Simulation summary

formula; symmetry; system; method; specific surface energy [J/m2]
(100) Ru₂Ca₄O₉ surface; P2₁/c; outermost layer a half-occupied layer of Ca, subsurface O and CaO; DFT (r2SCAN); 1.29